DFT results

[r²SCAN] W at the grain boundary of a Σ5 (001) twist bicrystal of fcc Ir, substitutional (Ir replaced), solute loading 1.35 atoms per nm²: smallest distance between an tungsten atom and any iridium atom = 2.63 angstrom, Bader charge of the W solute = 1.38 e, extra boundary-normal displacement of the grains compared with the clean boundary (positive = expansion) = 0.00 angstrom